orthorhombic VWB4 (Pmmm) / MS-PBEl / electronic DOS in a window of about ±0.2 eV centered on the Fermi energy: 0.409 states/eV per atom
hexagonal Hf6ZnBi2 (P-62m) / SCAN / electronic DOS in a window of about ±0.2 eV centered on the Fermi energy: 0.428 states/eV per atom